zinc-blende ZnS, Ga diffusing interstitially, charge state +1 by RPA+ on r2SCAN's orbitals (remark: this method missed its lab check) => migration barrier (in all three dimensions) 0.26 eV
La2O3 (P-3m1), Mn migration by the interstitial mechanism, hexagonal, charge +3, unpaired electrons: 4 by HSE06 (remark: The lowest form's or the saddle's largest moves, in the smaller cell and then in HSE06, add up to over 0.8 Å, so HSE06's value is less sure) => migration barrier (within the (0 0 1) plane) 1.14 eV
β-gallium oxide, Li diffusing interstitially, charge state +1 by r2SCAN (remark: this method missed its lab check) => migration barrier (along [0 1 0]) 0.35 eV
zinc-blende indium phosphide, migration of the Ge_{In}–V_{In} pair, charge state -2 by r2SCAN => migration barrier (in all three dimensions) 2.58 eV, top of the highest hop in which the guest moves 2.58 eV
bixbyite scandium oxide, As diffusing interstitially, charge state +5 by HSE06 (remark: r2SCAN's barrier changed by -0.57 eV from the smaller supercell to the larger, so it may not be converged in the cell's size) => migration barrier (in all three dimensions) 1.60 eV
ordered inverse spinel zinc orthostannate (P4122, no. 91), Zn vacancy (V_{Zn}) diffusion, ion charge: 2, path: the easiest by r2SCAN on a learned potential's paths => migration barrier 0.27 eV
3C-silicon carbide, Br diffusing interstitially, charge state +1 by r2SCAN (remark: r2SCAN's barrier changed by -0.31 eV from the smaller supercell to the larger, so it may not be converged in the cell's size; In r2SCAN a form with the displaced host atom further from the guest, or the host further rearranged, lies up to 0.4 eV below the lowest compact form; this method missed its lab check) => migration barrier (in all three dimensions) 1.43 eV
zinc-blende aluminum arsenide, migration of the In_{Al}–V_{Al} pair, charge state -3 by r2SCAN => migration barrier (in all three dimensions) 1.94 eV, top of the highest hop in which the guest moves 1.54 eV
zinc-blende gallium arsenide, Zr diffusing interstitially, charge state +1, unpaired electrons: 3 by HSE06 (remark: If the spin changes on the way, to 1 unpaired electrons, the barrier in r2SCAN could be as low as 1.26 eV) => migration barrier (in all three dimensions) 2.23 eV
C5 Y4 (Pbam, no. 55), Y vacancy (V_{Y}) diffusion, path: the easiest by r2SCAN on a learned potential's paths => migration barrier 2.12 eV
corundum alumina, migration of the F_{O}–V_{O} pair, charge state +1 by r2SCAN (remark: At the highest saddle the closed shell isn't the lowest electronic state) => migration barrier (in all three dimensions) 4.71 eV, top of the highest hop in which the guest moves 4.49 eV
zinc-blende boron arsenide, He diffusing interstitially, charge state 0 by r2SCAN => migration barrier (in all three dimensions) 1.27 eV
N1 Zn3 Zr3 (Fd-3m, no. 227), Zn vacancy (V_{Zn}) diffusion, path: the easiest by r2SCAN on a learned potential's paths => migration barrier 0.78 eV
ordered ferroelectric Hf0.5Zr0.5O2, K diffusing interstitially, charge state +1 by HSE06 => migration barrier (along [0 0 1]) 1.58 eV
CdTe, Br migration by the interstitial mechanism, zinc-blende, charge +1 by HSE06 (remark: this method missed its lab check) => migration barrier (in all three dimensions) 0.54 eV
ordered zinc-blende Si0.5Ge0.5, W diffusing interstitially, charge state 0 by RPA+ on r2SCAN's orbitals (remark: At the highest saddle the closed shell isn't the lowest electronic state; If the spin changes on the way, to 2 unpaired electrons, the barrier in r2SCAN could be as low as 2.16 eV; If the spin changes on the way, to 2 unpaired electrons, the barrier in HSE06 could be as low as 2.18 eV; If the spin changes on the way, to 4 unpaired electrons, the barrier in r2SCAN in the smaller cell could be as low as 2.20 eV; r2SCAN's gap at that k-point is only 0.40 eV in one structure, and the RPA is unsure at small gaps; r2SCAN's own value at that k-point differs by 0.32 eV from that with the cell's usual sampling, so the defect's levels disperse or its state differs) => migration barrier (in all three dimensions) 2.53 eV